DFT results

r²SCAN predicts that tetragonal ThPd₂Si₂ in I4/mmm has an unscreened plasma frequency of 4.96 eV, a root mean square (RMS) electron velocity on the Fermi surface of 6.29 ×10⁵ m/s, an interconnect figure of merit ρλ of 12.8 ×10⁻¹⁶ Ω m², a lowest Drude plasma frequency of 4.40 eV, a highest plasma frequency ωp in any direction of 5.93 eV and a product of bulk resistivity and mean free path (ρ0λ) along the optimal axis of 9.29 ×10⁻¹⁶ Ω m².
r²SCAN predicts that tetragonal RbAu₄Ga₄ in I4/m has an unscreened plasma frequency of 3.87 eV, a root mean square (RMS) electron velocity on the Fermi surface of 8.55 ×10⁵ m/s, an interconnect figure of merit ρλ of 29.0 ×10⁻¹⁶ Ω m², a lowest Drude plasma frequency of 3.58 eV, a highest plasma frequency ωp in any direction of 4.40 eV and a product of bulk resistivity and mean free path (ρ0λ) along the optimal axis of 23.5 ×10⁻¹⁶ Ω m².